DFT results

Ca12SnSi3O4 (Im-3m) by HSE06 (remark: doubtful: it includes the strain energy of another functional's geometry) -> E_mix (ref. Ca3SnO and Ca3SiO, both Pm-3m) 2.610 meV per atom
Sn3Ca12SiO4 (Im-3m, #229) by HSE06 (remark: doubtful: it includes the strain energy of another functional's geometry) -> E_mix (ref. Ca3SnO and Ca3SiO, both Pm-3m) 2.093 meV per atom
Ca6SnSiO2 (P4/mmm) by PBEsol -> E_mix (ref. Ca3SnO and Ca3SiO, both Pm-3m) 3.043 meV per atom